DFT results

We ran r2SCAN on WVC2 (Pmm2) (-1.5% (100) biaxial strain) and found that its cell volume per atom is 9.6 Å^3/atom.